{"compound": "Al diffusion along the Σ13 (431)[-111] symmetric tilt grain boundary in fcc Cu", "method": "r2SCAN", "remark": "this method missed its lab check; may depend on the cell's width", "change in diffusion activation energy from bulk to boundary (direction of lowest activation energy) [eV]": -0.47, "ΔQ + E_seg for the direction of lowest activation energy, with ΔQ = Qgb − Q_bulk [eV]": -0.65}